| formula | case | method | remark | electric quadrupole interaction constant C_Q(⁶⁷Zn) [MHz] | asymmetry parameter of the nuclear quadrupole interaction |
|---|---|---|---|---|---|
| amorphous InGaZnO₄ quenched at 3 K/ps | Zn atom (neighbours O at 1.94, 1.99 and 2.01 Å; H at 1.69 Å; nearest metal Zn at 2.88 Å; 1.69 Å from the defect) at interstitial H (charge -1; as H on metal; nearest metals Zn at 1.7 Å, Zn at 1.9 Å, In at 2.2 Å, Ga at 2.7 Å and Ga at 3.1 Å) | LAK on r²SCAN geometries | such values missed their lab check; a learned potential made the glass; usually not the lowest form at this charge; includes a lasting rearrangement of the glass | -20.7 | 0.62 |